Calculated properties

When BaIn2 in Imma is calculated with PBEsol, the enthalpy of formation is -0.55 eV/atom.

When LiPd3 in Fm-3m, No. 225 is calculated with PBE, the enthalpy of formation is -0.18 eV/atom.

We ran r²SCAN on RbGa3S5 in P21, No. 4 and found that its enthalpy of formation is -1.00 eV/atom.

We ran r²SCAN on LaAuAl in P-6m2 and found that its enthalpy of formation is -0.79 eV/atom.

We ran r²SCAN on UAsTe in I4/mmm, No. 139 and found that its enthalpy of formation is -1.01 eV/atom.

When Ba4Pb3BiO12 in P2/m, No. 10 is calculated with r²SCAN, the enthalpy of formation is -1.95 eV/atom.

When KEu2Ta3O10 in P4/mmm, No. 123 is calculated with r²SCAN, the enthalpy of formation is -3.16 eV/atom.

We ran PBE+U on SrFe2O4 in Ama2, No. 40 and found that its enthalpy of formation is -2.13 eV/atom.

We ran r²SCAN on K4MgTe3O12 in R-3m, No. 166 and found that its enthalpy of formation is -1.60 eV/atom.

We ran r²SCAN on Ni2PtO4 in Cmmm, No. 65 and found that its enthalpy of formation is -0.90 eV/atom.

When serrabrancaite (MnPO4·H2O) is calculated with r²SCAN, the enthalpy of formation is -1.91 eV/atom.

When TaN2 in P21/c, No. 14 is calculated with r²SCAN, the enthalpy of formation is -0.81 eV/atom.

We ran r²SCAN on HgCd3 in R-3m and found that its enthalpy of formation is 0.03 eV/atom. As measured, HgCd3 (phase not stated) has a formation enthalpy of -6.52 kJ/mol.

We ran r²SCAN on MgS2 in I4/mcm, No. 140 and found that its enthalpy of formation is -0.91 eV/atom.

When scheelite-type RbIO4 is calculated with r²SCAN+rVV10, the enthalpy of formation is -0.80 eV/atom.

We ran r²SCAN on Bi2CuO4 in C2/c and found that its enthalpy of formation is -1.12 eV/atom.